Calculations on MgRh₂IrO₆ (R3, No. 146) with r2SCAN yield an EFG tensor eigenvalue V_zz for Mg of 0.66 ×10²¹ V/m², an EFG asymmetry parameter η at the Mg site of 0.00, an absolute value of the nuclear quadrupole coupling constant of magnesium of 3.17 MHz and a max. NQR freq. (Mg) of 0.952 MHz.
With r²SCAN+rVV10, we obtain for Pt₂SbTe₂ (P6₃/mmc, No. 194) an EFG tensor eigenvalue V_zz for Sb of 11.5 ×10²¹ V/m², an EFG asymmetry parameter η at the Sb site of 0.00, an absolute value of the nuclear quadrupole coupling constant of antimony of 151 MHz, a max. NQR freq. (Sb) of 45.4 MHz, an EFG tensor eigenvalue V_zz for Te of -4.54 ×10²¹ V/m² and an EFG asymmetry parameter η at the Te site of 0.00.
Calculations on Ba₂Au₄In₃Ge (P4̄m2, No. 115) with r2SCAN yield an EFG tensor eigenvalue V_zz for Ba of -1.35 ×10²¹ V/m², an EFG asymmetry parameter η at the Ba site of 0.76, an absolute value of the nuclear quadrupole coupling constant of barium of 7.73 MHz, a max. NQR freq. (Ba) of 4.22 MHz, an EFG tensor eigenvalue V_zz for Ge of -6.32 ×10²¹ V/m² and an EFG asymmetry parameter η at the Ge site of 0.00.
With r2SCAN, we obtain for Hf2GaAl (P21/m) an EFG tensor eigenvalue V_zz for Ga of 5.06 ×10²¹ V/m², an EFG asymmetry parameter η at the Ga site of 0.12, an absolute value of the nuclear quadrupole coupling constant of gallium of 20.9 MHz, a max. NQR freq. (Ga) of 10.5 MHz, an EFG tensor eigenvalue V_zz for Al of 1.84 ×10²¹ V/m² and an EFG asymmetry parameter η at the Al site of 0.43.
Calculations on La4GeSbSe2 (P2/m) with r²SCAN+rVV10 yield an EFG tensor eigenvalue V_zz for Ge of 0.91 ×10²¹ V/m², an EFG asymmetry parameter η at the Ge site of 0.92, an absolute value of the nuclear quadrupole coupling constant of germanium of 4.31 MHz, a max. NQR freq. (Ge) of 0.666 MHz, an EFG tensor eigenvalue V_zz for Sb of 2.26 ×10²¹ V/m² and an EFG asymmetry parameter η at the Sb site of 0.75.
Calculations on Ti₃Fe₂Co (P4/mmm, No. 123) with r2SCAN yield an EFG tensor eigenvalue V_zz for Fe of 0.25 ×10²¹ V/m², an EFG asymmetry parameter η at the Fe site of 0.00, an EFG tensor eigenvalue V_zz for Co of -0.49 ×10²¹ V/m², an EFG asymmetry parameter η at the Co site of 0.00, an absolute value of the nuclear quadrupole coupling constant of cobalt of 4.98 MHz and a max. NQR freq. (Co) of 1.07 MHz.
Calculations on BaGa4 (I4/mmm) with r2SCAN yield an EFG tensor eigenvalue V_zz for Ba of 4.02 ×10²¹ V/m², an EFG asymmetry parameter η at the Ba site of 0.00, an absolute value of the nuclear quadrupole coupling constant of barium of 23.0 MHz and a max. NQR freq. (Ba) of 11.5 MHz.
Calculations on Ba₂SrInO (P4/mmm, No. 123) with r²SCAN+rVV10 yield an EFG tensor eigenvalue V_zz for Ba of -9.49 ×10²¹ V/m², an EFG asymmetry parameter η at the Ba site of 0.34, an absolute value of the nuclear quadrupole coupling constant of barium of 54.2 MHz, a max. NQR freq. (Ba) of 27.6 MHz, an EFG tensor eigenvalue V_zz for Sr of -12.1 ×10²¹ V/m² and an EFG asymmetry parameter η at the Sr site of 0.00.
With r2SCAN, we obtain for Sr5V3O12Br (P63/m) an EFG tensor eigenvalue V_zz for V of -3.00 ×10²¹ V/m², an EFG asymmetry parameter η at the V site of 0.22, an absolute value of the nuclear quadrupole coupling constant of vanadium of 3.77 MHz, a max. NQR freq. (V) of 0.804 MHz, an EFG tensor eigenvalue V_zz for Br of 2.58 ×10²¹ V/m² and an EFG asymmetry parameter η at the Br site of 0.00.
Calculations on CaZrO3 (I4/mcm) with r2SCAN yield an EFG tensor eigenvalue V_zz for Ca of -4.67 ×10²¹ V/m², an EFG asymmetry parameter η at the Ca site of 0.00, an absolute value of the nuclear quadrupole coupling constant of calcium of 4.61 MHz, a max. NQR freq. (Ca) of 0.988 MHz, an EFG tensor eigenvalue V_zz for Zr of -2.30 ×10²¹ V/m² and an EFG asymmetry parameter η at the Zr site of 0.00.
Calculations on La₂Rh₃Ga₅ (Ibam, No. 72) with r2SCAN yield an EFG tensor eigenvalue V_zz for La of 4.07 ×10²¹ V/m², an EFG asymmetry parameter η at the La site of 0.46, an absolute value of the nuclear quadrupole coupling constant of lanthanum of 20.3 MHz and a max. NQR freq. (La) of 4.24 MHz.
Calculations on C₂₈H₂₂Cl₂N₂ (P1̄, No. 2) with r²SCAN+rVV10 yield an EFG tensor eigenvalue V_zz for N of 1.99 ×10²¹ V/m², an EFG asymmetry parameter η at the N site of 0.94, an absolute value of the nuclear quadrupole coupling constant of nitrogen of 0.984 MHz, a max. NQR freq. (N) of 0.969 MHz, an EFG tensor eigenvalue V_zz for Cl of 3.08 ×10²¹ V/m² and an EFG asymmetry parameter η at the Cl site of 0.11.
With r2SCAN, we obtain for Mg₂Ni₃Ge (R3̄m, No. 166) an EFG tensor eigenvalue V_zz for Mg of -0.60 ×10²¹ V/m², an EFG asymmetry parameter η at the Mg site of 0.00, an absolute value of the nuclear quadrupole coupling constant of magnesium of 2.89 MHz, a max. NQR freq. (Mg) of 0.867 MHz, an EFG tensor eigenvalue V_zz for Ni of -3.42 ×10²¹ V/m² and an EFG asymmetry parameter η at the Ni site of 0.97.
Calculations on AgGa₂Al₂ (R3̄m, No. 166) with r2SCAN yield an EFG tensor eigenvalue V_zz for Ag of 1.30 ×10²¹ V/m², an EFG asymmetry parameter η at the Ag site of 0.00, an EFG tensor eigenvalue V_zz for Ga of -0.76 ×10²¹ V/m², an EFG asymmetry parameter η at the Ga site of 0.00, an absolute value of the nuclear quadrupole coupling constant of gallium of 3.14 MHz and a max. NQR freq. (Ga) of 1.57 MHz.
Calculations on Gd6Al2SiS14 (P3) with r2SCAN yield an EFG tensor eigenvalue V_zz for Si of -0.40 ×10²¹ V/m² and an EFG asymmetry parameter η at the Si site of 0.00.
With r2SCAN, we obtain for BaAg (Pnma, No. 62) an EFG tensor eigenvalue V_zz for Ba of 5.68 ×10²¹ V/m², an EFG asymmetry parameter η at the Ba site of 0.84, an absolute value of the nuclear quadrupole coupling constant of barium of 32.4 MHz, a max. NQR freq. (Ba) of 18.0 MHz, an EFG tensor eigenvalue V_zz for Ag of 5.62 ×10²¹ V/m² and an EFG asymmetry parameter η at the Ag site of 0.80.
Calculations on ordered Hf₀.₅Zr₀.₅Pd₂Zn (P4/mmm, No. 123) with r2SCAN yield an EFG tensor eigenvalue V_zz for Hf of 0.81 ×10²¹ V/m², an EFG asymmetry parameter η at the Hf site of 0.00, an absolute value of the nuclear quadrupole coupling constant of hafnium of 66.2 MHz, a max. NQR freq. (Hf) of 14.2 MHz, an EFG tensor eigenvalue V_zz for Zr of 0.06 ×10²¹ V/m² and an EFG asymmetry parameter η at the Zr site of 0.00.
Calculations on AgTeSeBr (P21/c) with r²SCAN+rVV10 yield an EFG tensor eigenvalue V_zz for Ag of 3.76 ×10²¹ V/m², an EFG asymmetry parameter η at the Ag site of 0.21, an EFG tensor eigenvalue V_zz for Te of -87.5 ×10²¹ V/m², an EFG asymmetry parameter η at the Te site of 0.37, an EFG tensor eigenvalue V_zz for Se of -35.0 ×10²¹ V/m² and an EFG asymmetry parameter η at the Se site of 0.70.
Calculations on Cu₄Au₃Al (P4/mmm, No. 123) with r2SCAN yield an EFG tensor eigenvalue V_zz for Al of -0.33 ×10²¹ V/m², an EFG asymmetry parameter η at the Al site of 0.00, an absolute value of the nuclear quadrupole coupling constant of aluminum of 1.17 MHz and a max. NQR freq. (Al) of 0.352 MHz.
Calculations on GdCoTeO₆ (P3̄1c, No. 163) with r²SCAN+U yield an EFG tensor eigenvalue V_zz for Gd of -13.2 ×10²¹ V/m², an EFG asymmetry parameter η at the Gd site of 0.00, an absolute value of the nuclear quadrupole coupling constant of gadolinium of 405 MHz, a max. NQR freq. (Gd) of 202 MHz, an EFG tensor eigenvalue V_zz for Co of -0.026 ×10²¹ V/m² and an EFG asymmetry parameter η at the Co site of 0.00.
With r2SCAN, we obtain for NaLi₃MnN₃ (R3̄, No. 148) an EFG tensor eigenvalue V_zz for Na of -0.24 ×10²¹ V/m², an EFG asymmetry parameter η at the Na site of 0.00, an absolute value of the nuclear quadrupole coupling constant of sodium of 0.611 MHz, a max. NQR freq. (Na) of 0.306 MHz, an EFG tensor eigenvalue V_zz for Li of -0.14 ×10²¹ V/m² and an EFG asymmetry parameter η at the Li site of 0.51.
With r2SCAN, we obtain for Ba₂Ag₄Au₃In (P4̄m2, No. 115) an EFG tensor eigenvalue V_zz for Ba of 3.17 ×10²¹ V/m², an EFG asymmetry parameter η at the Ba site of 0.84, an absolute value of the nuclear quadrupole coupling constant of barium of 18.1 MHz, a max. NQR freq. (Ba) of 10.0 MHz, an EFG tensor eigenvalue V_zz for In of -11.7 ×10²¹ V/m² and an EFG asymmetry parameter η at the In site of 0.00.
Calculations on Y₃Pd₂CuAl₃ (P6̄2m, No. 189) with r2SCAN yield an EFG tensor eigenvalue V_zz for Y of -2.60 ×10²¹ V/m², an EFG asymmetry parameter η at the Y site of 0.37, an EFG tensor eigenvalue V_zz for Pd of 12.5 ×10²¹ V/m², an EFG asymmetry parameter η at the Pd site of 0.00, an absolute value of the nuclear quadrupole coupling constant of palladium of 199 MHz and a max. NQR freq. (Pd) of 59.7 MHz.
Calculations on Li2CdSiO4 (Pnma) with r2SCAN yield an EFG tensor eigenvalue V_zz for Si of 0.44 ×10²¹ V/m² and an EFG asymmetry parameter η at the Si site of 0.73.
With r²SCAN+U, we obtain for Cr₂W₃O₁₂ (R3̄, No. 148) an EFG tensor eigenvalue V_zz for W of 6.98 ×10²¹ V/m² and an EFG asymmetry parameter η at the W site of 0.79.
With r²SCAN+rVV10, we obtain for FrBiCdCl₆ (P312, No. 149) an EFG tensor eigenvalue V_zz for Fr of -11.7 ×10²¹ V/m², an EFG asymmetry parameter η at the Fr site of 0.00, an EFG tensor eigenvalue V_zz for Bi of 0.74 ×10²¹ V/m², an EFG asymmetry parameter η at the Bi site of 0.00, an absolute value of the nuclear quadrupole coupling constant of bismuth of 7.59 MHz and a max. NQR freq. (Bi) of 1.27 MHz.
Calculations on PrPd₂O₄ (I4₁/a, No. 88) with r2SCAN yield an EFG tensor eigenvalue V_zz for O of -9.27 ×10²¹ V/m², an EFG asymmetry parameter η at the O site of 0.67, an absolute value of the nuclear quadrupole coupling constant of oxygen of 5.74 MHz and a max. NQR freq. (O) of 1.60 MHz.
Calculations on CsTl3Po2 (Immm) with r²SCAN+rVV10 yield an EFG tensor eigenvalue V_zz for Cs of -3.23 ×10²¹ V/m², an EFG asymmetry parameter η at the Cs site of 0.79, an absolute value of the nuclear quadrupole coupling constant of cesium of 0.268 MHz and a max. NQR freq. (Cs) of 0.054 MHz.
With r²SCAN+U, we obtain for AgNiCrF₆ (P3̄1c, No. 163) an EFG tensor eigenvalue V_zz for Cr of 0.71 ×10²¹ V/m², an EFG asymmetry parameter η at the Cr site of 0.00, an absolute value of the nuclear quadrupole coupling constant of chromium of 2.56 MHz, a max. NQR freq. (Cr) of 1.28 MHz, an EFG tensor eigenvalue V_zz for F of -8.08 ×10²¹ V/m² and an EFG asymmetry parameter η at the F site of 0.55.
Calculations on Fr₂Ag₂TiSe₄ (C222, No. 21) with r²SCAN+rVV10 yield an EFG tensor eigenvalue V_zz for Fr of -13.3 ×10²¹ V/m², an EFG asymmetry parameter η at the Fr site of 0.45, an EFG tensor eigenvalue V_zz for Ti of -1.26 ×10²¹ V/m², an EFG asymmetry parameter η at the Ti site of 0.12, an absolute value of the nuclear quadrupole coupling constant of titanium of 7.50 MHz and a max. NQR freq. (Ti) of 1.60 MHz.
With r2SCAN, we obtain for Ac₂SeO₆ (Fm3̄m, No. 225) an EFG tensor eigenvalue V_zz for Ac of 0.00 ×10²¹ V/m², an EFG tensor eigenvalue V_zz for Se of 0.00 ×10²¹ V/m², an EFG tensor eigenvalue V_zz for O of 12.0 ×10²¹ V/m², an EFG asymmetry parameter η at the O site of 0.00, an absolute value of the nuclear quadrupole coupling constant of oxygen of 7.44 MHz and a max. NQR freq. (O) of 2.23 MHz.
With r2SCAN, we obtain for Ce₃AlS₆ (Cmc2₁, No. 36) an EFG tensor eigenvalue V_zz for Al of -0.65 ×10²¹ V/m², an EFG asymmetry parameter η at the Al site of 0.56, an absolute value of the nuclear quadrupole coupling constant of aluminum of 2.30 MHz and a max. NQR freq. (Al) of 0.654 MHz.